PbZrO3 (R3m), (01-12) surface by r²SCAN (remark: may be polar) => E_surf 1.1 J m-2
Th3PoO8 (No. 8), (001) surface by r²SCAN => E_surf 0.8 J m-2
Ti2PoO6 (No. 60), (311) surface by r²SCAN => E_surf 0.8 J m-2
CdZnSi2As4 (No. 82), (100) surface by r²SCAN => E_surf 0.8 J m-2
NaLi2Ga (Fm-3m), (331) surface by r²SCAN => E_surf 0.6 J m-2
CrTc2C2 (No. 194), (20-23) surface, spin polarization neglected by r²SCAN => E_surf 3.4 J m-2
Zn5CrSn5N12 (No. 7), (100) surface, spin polarization neglected by r²SCAN (remark: may be polar) => E_surf 1.3 J m-2
(NH4)4NbW3O12 (No. 119), (112) surface by r²SCAN => E_surf 0.6 J m-2